DFT results

Q: What does DFT-r2SCAN give for Ti2NiMnO6 (R3, #146) (remark: not the ground state)?
A: The highest zone-centre vibration of the computed cell is 761.3 cm⁻¹, the largest spin moment on one atom is 4.043 μB and the energy of mixing from MnTiO3 and NiTiO3 in the R3c structure is 8.815 meV/atom.

Task: estimate the PET-OMat-S (machine-learned potential) result for In2Ga3ScN6 (Pm, #6).
Answer: highest zone-centre vibration of the computed cell 631.6 cm⁻¹

Task: estimate the DFT-PBE result for AgK2Sb (Cmcm, #63).
Answer: highest zone-centre vibration of the computed cell 182.1 cm⁻¹

Task: estimate the DFT (LDA) result for Ti2EuBaO6 (I-42m, #121).
Answer: highest zone-centre vibration of the computed cell 781.7 cm⁻¹ and largest spin moment on one atom 6.494 μB

Q: What does DFT-PBEsol give for layered α-lithium aluminum oxide?
A: The highest zone-centre vibration of the computed cell is 714.4 cm⁻¹.

Q: What does MEAM (force field) give for Al3Mg (P63/mmc, #194)?
A: The highest zone-centre vibration of the computed cell is 301.9 cm⁻¹ and the energy of mixing from Mg and Al in the P63/mmc structure is -12.12 meV/atom.

Task: estimate the DFT (LDA) result for zincblende indium phosphide (F-43m, #216).
Answer: highest zone-centre vibration of the computed cell 325.0 cm⁻¹

Task: estimate the DFT-PBEsol result for Be2TeSe (P-4m2, #115).
Answer: highest zone-centre vibration of the computed cell 592.4 cm⁻¹ and energy of mixing from BeTe and BeSe in the F-43m structure 37.66 meV/atom

Q: What does DFT-r2SCAN give for PdNa2F4 (P21/c, #14)?
A: The highest zone-centre vibration of the computed cell is 520.2 cm⁻¹.

Task: estimate the MACE-MPA-0 (machine-learned potential) result for Ta2SrBaN2O4 (I-42m, #121).
Answer: highest zone-centre vibration of the computed cell 858.2 cm⁻¹

Task: estimate the DFT-PBEsol result for Ga3AlP4 (P-43m, #215).
Answer: highest zone-centre vibration of the computed cell 428.2 cm⁻¹ and energy of mixing from AlP and GaP in the F-43m structure 1.985 meV/atom

Task: estimate the MACE-MPA-0 (machine-learned potential) result for Ti4Ge2Ni5Si (C2, #5).
Answer: highest zone-centre vibration of the computed cell 282.0 cm⁻¹